Simulation summary

monoclinic Hf$_{5}$S$_{6}$Se$_{2}$Te$_{2}$ (Cm), neutral vacancy on the tellurium sublattice (site 1 of 2), 30-atom simulation cell, with respect to the elemental phases
functional: HSE06+D3(BJ)
remark: doubtful: it includes the strain energy of another functional's geometry
formation energy E$_{f}$: 3.62 eV

IrNi (R-3m), (10-10) surface, 6.1 Å film
functional: r2SCAN+rVV10
remark: doubtful: it includes the strain energy of another functional's geometry
E$_{surf}$: 3.10 J m⁻²

AgTl2AsSe4 (P1), Hg substituting for Ag, 1 in 4
functional: DFT-r2SCAN
substitutional energy: 0.86 eV

orthorhombic Sc$_{4}$Ru$_{3}$Co (Fmmm)
functional: DFT-PBEsol
atomic volume: 15.5 Å³/atom

bixbyite In$_{2}$O$_{3}$ (Ia$\bar{3}$), hafnium at the indium position (site 1 of 2), 1/16 substitution
functional: DFT-r2SCAN
cell parameter a: 10.20 Å
⟨d$_{NN}$⟩ (dopant site, 6-fold coordination): 2.095 Å
relative variation of the volume per atom: 0.675 %

tetragonal BaO (P4$_{2}$/mnm), lanthanum at the barium position, 1/16 substitution
functional: DFT-PBEsol
remark: doubtful
total spin moment per cell: 0.250 μB
maximum spin magnetic moment on a single atom: 0.005 μB

CrRu2Sn (R-3m), Fe substituting for Cr, 1 in 8
functional: DFT-PBEsol
spin polarization ratio near the Fermi energy: -0.55 %
total spin moment per cell: 2.299 μB
maximum spin magnetic moment on a single atom: 3.152 μB

tetragonal ordered ScSe$_{0.8}$S$_{0.2}$ (I4/m), chlorine at the selenium position, 1/12 substitution
functional: DFT-HSE06
density of states N(E) averaged over approximately E$_{F}$ ± 0.4 eV: 0.355 states/eV per atom

trigonal NbMoCoAl$_{9}$ (P312), neutral niobium on the aluminum site (site 1 of 4), 36-atom simulation cell
functional: vdW-DF-C09
remark: doubtful
total spin moment per cell: 0.350 μB

orthorhombic BiSb$_{3}$Te$_{6}$ (Imm2)
functional: PET-OMAD-S (machine-learned potential)
remark: without LO-TO splitting
highest phonon wavenumber at q = 0 (without LO–TO splitting): 147 cm⁻¹

monoclinic K$_{4}$AuCuAs$_{2}$ (C2/m)
functional: MS1
hole conductivity effective mass (directional harmonic mean): 1.687 m0

tetragonal HfPtNiZn (I$\bar{4}$m2), neutral hafnium on the platinum site, 32-atom simulation cell
functional: HSE12
density of states N(E) averaged over approximately E$_{F}$ ± 0.4 eV: 0.336 states/eV per atom

monoclinic Hf$_{3}$S$_{2}$SeTe$_{3}$ (Cm), neutral vacancy on the tellurium sublattice (site 3 of 3), 27-atom simulation cell
functional: DFT-r2SCAN
density of states N(E) averaged over approximately E$_{F}$ ± 0.4 eV: 0.358 states/eV per atom

Mg4Se3S (Pm-3m)
functional: MACE-MPA-0+D3(BJ) (machine-learned potential)
atomic volume: 19.2 Å³/atom

tetragonal V$_{8}$Rh (I4/mmm)
functional: r2SCAN+rVV10+SOC
density of states N(E) averaged over approximately E$_{F}$ ± 0.4 eV: 1.113 states/eV per atom

orthorhombic ordered Mg$_{0.5}$Zn$_{0.5}$S (Pnma), (010)-oriented surface, thickness t = 5.5 Å
functional: DFT (LDA)
remark: doubtful: it includes the strain energy of another functional's geometry
E$_{surf}$: 0.92 J m⁻²